{"formula": "5-atom iron nucleus on the surface of monolayer WSe2", "case": "before reaction with the surface", "xc": "GGA-PBEsol", "remark": "the same calculation in r2SCAN+rVV10 missed its lab check", "energy of the heaped or upright form less the flat-lying form [eV]": -1.19}
{"formula": "gaseous Al(C2H5)2(acac)", "case": "10 Pa in 100 Pa of N2, acac: acetylacetonate", "xc": "unimolecular rate theory on CCSD(T)//PBE0-D3(BJ)", "remark": "the same calculation in ωB97M-V missed its lab check on main-group rates", "log10 of the total first-order rate constant for one-step unimolecular decomposition, in s⁻¹, at 100 °C": -18.9, "log10 of the total first-order rate constant for one-step unimolecular decomposition, in s⁻¹, at 200 °C": -12.0, "log10 of the total first-order rate constant for one-step unimolecular decomposition, in s⁻¹, at 300 °C": -7.1, "log10 of the total first-order rate constant for one-step unimolecular decomposition, in s⁻¹, at 400 °C": -3.2, "temperature at which the total single-step unimolecular decomposition rate constant reaches 0.01 s⁻¹ [°C]": 435}
{"formula": "Rh(acac)(cod) adsorbed on Rh(111) precovered with 3.8 NH per nm²", "case": "1.57 nm² cell, acac: acetylacetonate, cod: 1,5-cyclooctadiene", "xc": "rev-vdW-DF2", "q_Bader(ads) [e]": -0.49, "change in work function due to adsorption [eV]": -0.62, "highest harmonic vibrational frequency of the adsorbate [1/cm]": 3040}
{"formula": "bare Ru(0001)", "case": "reaction Hacac → C5H7O2* + H* (by C-H scission; Hacac = acetylacetone (enol)), 1.01 nm² cell, gas at 10 Pa", "xc": "transition-state theory on r²SCAN+rVV10", "remark": "this method missed its lab check on sticking probabilities", "log10 of the reverse rate constant in s⁻¹ at 250 °C": 4.9, "base-10 logarithm of the reactive sticking coefficient, 250 °C": 0.0}